First-principles data

Within r2SCAN+U, PdNiY₂O₆ (P2₁/c, no. 14) (absolute temperature 300 K) is found to have a third- to second-order force ratio F3/F2 in percent at classical thermal displacements of 15, a percentage contribution of four-phonon processes to the scattering of heat-carrying phonons of 10 and a percent of lattice heat conduction due to interband phonon tunneling of 8.

Within r2SCAN+rVV10, AcCl₃ (P6₃/m, no. 176) (absolute temperature 600 K) is found to have a third- to second-order force ratio F3/F2 in percent at classical thermal displacements of 26, a percentage contribution of four-phonon processes to the scattering of heat-carrying phonons of 9 and a percent of lattice heat conduction due to interband phonon tunneling of 13.

BaGeV₂O₈ (P3̄, no. 147) (absolute temperature 300 K) was studied in r²SCAN, where its third- to second-order force ratio F3/F2 in percent at classical thermal displacements equals 14, its percentage contribution of four-phonon processes to the scattering of heat-carrying phonons equals 14 and its percent of lattice heat conduction due to interband phonon tunneling equals 15.

Sc₂ZnS₄ (Fd3̄m, no. 227) (absolute temperature 300 K) was studied in r²SCAN, where its third- to second-order force ratio F3/F2 in percent at classical thermal displacements equals 19, its percentage contribution of four-phonon processes to the scattering of heat-carrying phonons equals 6 and its percent of lattice heat conduction due to interband phonon tunneling equals 4.

Within r²SCAN, Ba2CuTeO6 (I4/mmm) (at 600 K) is found to have a third- to second-order force ratio F3/F2 in percent at classical thermal displacements of 25, a percentage contribution of four-phonon processes to the scattering of heat-carrying phonons of 24 and a percent of lattice heat conduction due to interband phonon tunneling of 21.

Within r²SCAN, zircon-type ScPO₄ (absolute temperature 300 K) is found to have a third- to second-order force ratio F3/F2 in percent at classical thermal displacements of 13, a percentage contribution of four-phonon processes to the scattering of heat-carrying phonons of 7 and a percent of lattice heat conduction due to interband phonon tunneling of 4.

AlYTeO₆ (P3̄1c, no. 163) (absolute temperature 300 K) was studied in r²SCAN, where its third- to second-order force ratio F3/F2 in percent at classical thermal displacements equals 12, its percentage contribution of four-phonon processes to the scattering of heat-carrying phonons equals 2 and its percent of lattice heat conduction due to interband phonon tunneling equals 3.

Within r2SCAN+U, InFeBi₂O₆ (R3, no. 146) (absolute temperature 300 K) is found to have a third- to second-order force ratio F3/F2 in percent at classical thermal displacements of 16, a percentage contribution of four-phonon processes to the scattering of heat-carrying phonons of 14 and a percent of lattice heat conduction due to interband phonon tunneling of 18.